Calculated properties

[r2SCAN+rVV10] a shorted capacitor of wurtzite Ga0.67Sc0.33N (0001) between V-ended VN(111) electrodes, 8 cation planes thick, ordered alloy with zigzag chains of the rarer cation, rock-salt VN strained to fit the film, single domain, at the interface that the polarization points toward (remark: not checked against measurements; an interface reacted; the film reconstructed here): number of contacts per unit area between film Sc and electrode V atoms = 10.6 per nm², smallest interatomic separation between film-side Sc and electrode-side V = 2.94 Å, ⟨d⟩ of Sc(film)–V(electrode) contacts = 2.95 Å